Calculated properties

amorphous indium-gallium oxide (1:1 In:Ga), O atom (bonded to 1 In and 2 Ga; to 3 Ga without the defect; 1.51 Å from the defect) at an O vacancy (charge +2; the missing O was bonded to 1 In and 2 Ga; nearest metals Ga at 1.8 Å, In at 1.9 Å, Ga at 2.9 Å, Ga at 3.2 Å and In at 3.7 Å); DFT-r2SCAN (remark: such values missed their lab check; a learned potential made the glass); quadrupole coupling C_Q of ¹⁷O: 5.24 MHz; field-gradient asymmetry η: 0.43
amorphous Ga-Zn oxide (Ga:Zn = 5:1), O atom (bonded to 1 Ga and 2 Zn; 3.11 Å from the defect) at interstitial H (charge -1; as a hydroxyl; nearest metals Ga at 2.3 Å, Ga at 2.4 Å, Ga at 2.6 Å, Ga at 2.7 Å and Zn at 3.1 Å); LAK on r2SCAN geometries (remark: such values missed their lab check; a learned potential made the glass; metals trap two of the electrons); quadrupole coupling C_Q of ¹⁷O: 4.63 MHz
amorphous In-Ga-Zn oxide (In:Ga:Zn = 2:3:1), O atom (bonded to 2 In and 1 Ga; to 1 In, 1 Ga and 1 Zn without the defect; 3.46 Å from the defect) at interstitial H (charge +1; as a hydroxyl; nearest metals Zn at 2.5 Å, Ga at 2.6 Å, In at 2.6 Å, In at 2.7 Å and In at 2.7 Å); DFT-r2SCAN (remark: such values missed their lab check; a learned potential made the glass); quadrupole coupling C_Q of ¹⁷O: 3.17 MHz; field-gradient asymmetry η: 0.76
amorphous indium-zinc oxide (1:5 In:Zn), O atom (bonded to 4 Zn; 3.03 Å from the defect) at an O vacancy (charge +2; the missing O was bonded to 1 In and 3 Zn; nearest metals Zn at 2.2 Å, In at 2.3 Å, Zn at 2.3 Å, Zn at 2.5 Å and Zn at 3.3 Å); LAK on r2SCAN geometries (remark: such values missed their lab check; a learned potential made the glass; the sign means little, as η is near 1); quadrupole coupling C_Q of ¹⁷O: 1.77 MHz
a-In–Ga–Zn–O with cation ratio In:Ga:Zn = 1:1:2, O atom (bonded to 1 In, 1 Ga and 1 Zn; 3.65 Å from the defect) at an O vacancy (charge +2; the missing O was bonded to 1 Ga and 3 Zn; nearest metals Zn at 2.1 Å, Zn at 2.3 Å, Ga at 2.9 Å, Zn at 2.9 Å and Zn at 3.4 Å); LAK on r2SCAN geometries (remark: such values missed their lab check; a learned potential made the glass); quadrupole coupling C_Q of ¹⁷O: -4.54 MHz
amorphous indium-gallium oxide (1:5 In:Ga), O atom (neighbours Ga at 1.87 Å (which has 4 O), Ga at 1.88 Å (5 O), Ga at 1.90 Å (3 O); 2.64 Å from the defect) at interstitial H (charge -1; as H on metal; nearest metals Ga at 1.5 Å, Ga at 3.0 Å, Ga at 3.0 Å, Ga at 3.2 Å and Ga at 3.3 Å); LAK on r2SCAN geometries (remark: such values missed their lab check; a learned potential made the glass; usually not the lowest form at this charge); quadrupole coupling C_Q of ¹⁷O: 5.33 MHz; field-gradient asymmetry η: 0.30
amorphous In-Ga oxide (In:Ga = 3:1), O atom (bonded to 2 In and 1 Ga; 3.49 Å from the defect) at interstitial H (charge -1; as a hydroxyl; nearest metals In at 2.3 Å, In at 2.4 Å, In at 2.7 Å, In at 2.9 Å and In at 2.9 Å); DFT-r2SCAN (remark: such values missed their lab check; a learned potential made the glass; metals trap two of the electrons, and in HSE06 such forms are almost never as stable as charge +1); quadrupole coupling C_Q of ¹⁷O: 5.74 MHz; field-gradient asymmetry η: 0.39
amorphous In-Ga-Zn oxide (In:Ga:Zn = 1:4:1), O atom (bonded to 2 Ga and 1 Zn at 1.88 to 1.94 Å), defect-free, quenched sample 4; LAK on r2SCAN geometries (remark: such values missed their lab check; a learned potential made the glass; the sign means little, as η is near 1); quadrupole coupling C_Q of ¹⁷O: 3.10 MHz
a-In–Ga–Zn–O with cation ratio In:Ga:Zn = 5:1:3, O atom (bonded to 1 Ga and 3 Zn; 2.76 Å from the defect) at an O vacancy (charge 0; the missing O was bonded to 1 In, 1 Ga and 1 Zn; nearest metals Ga at 1.4 Å, Zn at 1.6 Å, In at 2.1 Å, Zn at 3.3 Å and Zn at 3.4 Å); DFT-r2SCAN (remark: such values missed their lab check; a learned potential made the glass); quadrupole coupling C_Q of ¹⁷O: -3.51 MHz; field-gradient asymmetry η: 0.56
amorphous indium-zinc oxide (5:1 In:Zn), O atom (bonded to 4 In; 2.97 Å from the defect) at an O vacancy holding one H (charge +1; as H on metal; the missing O was bonded to 3 In; nearest metals In at 1.9 Å, In at 2.0 Å, In at 2.1 Å, In at 3.6 Å and In at 3.7 Å); DFT-r2SCAN (remark: such values missed their lab check; a learned potential made the glass); quadrupole coupling C_Q of ¹⁷O: 2.54 MHz; field-gradient asymmetry η: 0.44
amorphous In-Ga-Zn oxide (In:Ga:Zn = 1:1:4), O atom (bonded to 2 Ga and 1 Zn at 1.84 to 1.95 Å), defect-free, quenched sample 5; LAK on r2SCAN geometries (remark: such values missed their lab check; a learned potential made the glass; the sign means little, as η is near 1); quadrupole coupling C_Q of ¹⁷O: 4.97 MHz
amorphous gallium-zinc oxide (2:1 Ga:Zn), O atom (bonded to 1 Ga and 2 Zn; 3.18 Å from the defect) at an O vacancy holding one H (charge +1; as H on metal; the missing O was bonded to 2 Ga and 1 Zn; nearest metals Ga at 1.8 Å, Zn at 2.1 Å, Ga at 2.7 Å, Ga at 3.6 Å and Ga at 3.6 Å); HSE06 on r2SCAN geometries (remark: such values missed their lab check; a learned potential made the glass); quadrupole coupling C_Q of ¹⁷O: 6.02 MHz
amorphous indium-gallium oxide (1:2 In:Ga), O atom (bonded to 1 In and 2 Ga at 1.84 to 2.05 Å), defect-free, quenched sample 6; LAK on r2SCAN geometries (remark: such values missed their lab check; a learned potential made the glass); quadrupole coupling C_Q of ¹⁷O: 4.75 MHz
amorphous indium-zinc oxide (2:1 In:Zn), O atom (bonded to 3 In at 2.05 to 2.09 Å), defect-free, quenched sample 7; LAK on r2SCAN geometries (remark: such values missed their lab check; a learned potential made the glass); quadrupole coupling C_Q of ¹⁷O: 2.72 MHz
amorphous indium-zinc oxide (1:2 In:Zn), O atom (bonded to 1 In and 3 Zn at 1.91 to 2.15 Å), defect-free, quenched sample 7; LAK on r2SCAN geometries (remark: such values missed their lab check; a learned potential made the glass; the sign means little, as η is near 1); quadrupole coupling C_Q of ¹⁷O: 1.43 MHz
am-Ga2O3, O atom (bonded to 3 Ga; 3.40 Å from the defect) at an O vacancy (charge +2; the missing O was bonded to 3 Ga; nearest metals Ga at 1.6 Å, Ga at 2.0 Å, Ga at 2.1 Å, Ga at 3.6 Å and Ga at 3.6 Å); LAK on r2SCAN geometries (remark: such values missed their lab check; a learned potential made the glass; includes a lasting rearrangement of the glass); quadrupole coupling C_Q of ¹⁷O: 4.37 MHz